formula & functional & remark & Evf of Rh [eV] & E_f(Rh_i) [eV] \\
\hline
Rh self-diffusion along the Σ11 (113)[1-10] symmetric tilt grain boundary in fcc Rh & DFT (r2SCAN) & this method missed its lab check & 1.55 & 4.18 \\